Q: What does r²SCAN-D4//ωB97X-D3(BJ) give for gaseous Ni(OAc)⁺ (triplet, cation of: (acetato)nickel) (remark: the singlet is spin-contaminated, so the true gap may differ much)?
A: The electronic energy of the singlet state with respect to the triplet state is 0.22 eV.

Q: What does PBE0-D3(BJ)//ωB97X-D3(BJ) give for gaseous Nb(NEt2)3 (name: tris(diethylamido)niobium) (remark: the singlet is spin-contaminated, so the true gap may differ much)?
A: The electronic energy of the singlet state with respect to the triplet state is 0.32 eV.

Q: What does PBE0-D3(BJ)//ωB97X-D3(BJ) give for gaseous MoMe5⁻ (triplet, anion of: pentamethylmolybdenum) (remark: the singlet is spin-contaminated, so the true gap is probably about twice this)?
A: The electronic energy of the singlet state with respect to the triplet state is 0.43 eV.

Task: estimate the PBE0-D3(BJ)//ωB97X-D3(BJ) result for gaseous WCl(OH) (name: chloro(hydroxo)tungsten) (remark: the singlet is spin-contaminated, so the true gap is probably about twice this; a ground state's spin is unsure).
Answer: electronic energy of the singlet state with respect to the triplet state 0.24 eV

Q: What does PBE0-D3(BJ)//ωB97X-D3(BJ) give for gaseous Zr(MeCp)⁺ (triplet, cation of: (methylcyclopentadienyl)zirconium) (remark: the singlet is spin-contaminated, so the true gap is probably about twice this)?
A: The electronic energy of the singlet state with respect to the triplet state is 0.16 eV.

Task: estimate the r²SCAN-D4//ωB97X-D3(BJ) result for gaseous Ir(MeCp) (name: (methylcyclopentadienyl)iridium) (remark: the singlet is spin-contaminated, so the true gap is probably about twice this).
Answer: electronic energy of the singlet state with respect to the triplet state 0.25 eV

Q: What does r²SCAN-D4//ωB97X-D3(BJ) give for gaseous NbI2⁺ (triplet, cation of: niobium diiodide) (remark: the singlet is spin-contaminated, so the true gap is probably about twice this)?
A: The electronic energy of the singlet state with respect to the triplet state is 0.32 eV.

Task: estimate the B2GP-PLYP-D3(BJ)//ωB97X-D3(BJ) result for gaseous MoO(OEt)⁺ (triplet, cation of: ethoxooxomolybdenum) (remark: the singlet is spin-contaminated, so the true gap is probably about twice this).
Answer: electronic energy of the singlet state with respect to the triplet state 0.27 eV

Task: estimate the r²SCAN-D4//ωB97X-D3(BJ) result for gaseous IrOBr2⁻ (triplet, anion of: dibromooxoiridium) (remark: the singlet is spin-contaminated, so the true gap is probably about twice this).
Answer: electronic energy of the singlet state with respect to the triplet state 0.12 eV

Task: estimate the PBE0-D3(BJ)//ωB97X-D3(BJ) result for gaseous HfCp⁻ (triplet, anion of: (cyclopentadienyl)hafnium) (remark: more diffuse functions might bind the anion more).
Answer: electronic energy of the singlet state with respect to the triplet state 0.30 eV

Task: estimate the r²SCAN-D4//ωB97X-D3(BJ) result for gaseous P(SiH3) (name: (silyl)phosphorus) (remark: the singlet is spin-contaminated, so the true gap is probably about twice this).
Answer: electronic energy of the singlet state with respect to the triplet state 0.26 eV

Task: estimate the B2GP-PLYP-D3(BJ)//ωB97X-D3(BJ) result for gaseous TaEtCl⁻ (triplet, anion of: chloro(ethyl)tantalum) (remark: the singlet is spin-contaminated, so the true gap is probably about twice this; a ground state's spin is unsure).
Answer: electronic energy of the singlet state with respect to the triplet state 0.10 eV